Computed values

Calculations on Va_{C}⁰ (site 1 of 2) in 4H-SiC (space group P6₃mc, no. 186) (72-atom supercell, Si-rich conditions) with r2SCAN+rVV10 (remark: doubtful: it includes the strain energy of another functional's geometry) yield a formation energy of 4.60 eV.

With PBE, we obtain for a neutral Al vacancy (site 2 of 4) in InAlP2 (space group R3m) (48-atom cell, from the pure elements) a formation energy of 4.87 eV.

Calculations on Va_{Zn}⁰ (site 6 of 7) in MgZn₇O₈ (space group P3m1, no. 156) (relative to the pure elements, supercell of 48 atoms) with PBE yield a formation energy of 5.27 eV.

Calculations on Ge_{Si}⁰ (next to 2 Ge and 2 Si) in GeSi₂ (space group C2/m, no. 12) (in-plane biaxial strain of -3%, (001) orientation (pseudocubic {311}), 36-atom simulation cell, Ge-rich growth conditions) with PET-MAD-S 1.6 (machine-learned potential) yield a formation energy of 0.09 eV.

Calculations on a neutral C vacancy (next to 4 Nb and 2 Ta) in TaNbC2 (space group Pmma) (32-atom cell, from the pure elements) with PET-OMAD-S (machine-learned potential) yield a formation energy of 0.50 eV.

Calculations on a neutral Sc vacancy (site 2 of 2) in Sc2PbSnO6 (space group R3) (30-atom cell, from the pure elements) with rVV10 (remark: doubtful: it includes the strain energy of another functional's geometry) yield a formation energy of 9.87 eV.

With r2SCAN, we obtain for Va_{N}⁰ (4-fold site) in ScV₄N₅ (space group P4/mmm, no. 123) (relative to the pure elements, supercell of 30 atoms) (remark: doubtful: it includes the strain energy of another functional's geometry) a formation energy of 2.89 eV.

With PBE+D3(BJ), we obtain for Si_{Be}⁰ (site 2 of 2) in Be₂GeSiAs₄ (space group I4̄, no. 82) (relative to the pure elements, supercell of 40 atoms) a formation energy of 2.19 eV.

Calculations on Nᵢ⁰ in YSc₃AlN₅ (space group R3m, no. 160) (relative to the pure elements, supercell of 30 atoms) with SevenNet-0+D3(BJ) (machine-learned potential) yield a formation energy of 1.66 eV.

Calculations on Hᵢ⁰ in GeSi₅ (space group P2/m, no. 10) (24-atom supercell, Si-rich conditions) with PBE yield a formation energy of 1.43 eV.

With PBE, we obtain for Cd_{Zn}⁰ (site 1 of 2) in Mg₃CdZn₂O₆ (space group Cm, no. 8) (relative to the pure elements, supercell of 36 atoms) a formation energy of 0.99 eV.

Calculations on S_{Se}⁰ in Hf₂S₃Se (space group P3m1, no. 156) (relative to the pure elements, supercell of 24 atoms) with PBE+D3(BJ) yield a formation energy of -0.56 eV.

Calculations on Va_{Al}⁰ (site 2 of 5) in TiNb₂Al₉ (space group C2/m, no. 12) (relative to the pure elements, supercell of 36 atoms) with AM05 (remark: doubtful: it includes the strain energy of another functional's geometry) yield a formation energy of 3.01 eV.

Calculations on Va_{Te}⁰ (next to 1 Te and 2 Zr) in a sheet of ZrTe₅ (36-atom supercell, Zr-rich conditions) with PBE yield a formation energy of 0.18 eV.

Calculations on As_{Ga}⁰ in In₂GaAs₃ (space group P3m1, no. 156) (relative to the pure elements, supercell of 24 atoms) with PBEsol (remark: doubtful) yield a formation energy of 1.52 eV.

With r2SCAN, we obtain for a neutral Sn-on-Ni antisite in Sc2Ni2Sn (space group P4/mbm) (30-atom cell, from the pure elements) (remark: doubtful: it includes the strain energy of another functional's geometry) a formation energy of 0.85 eV.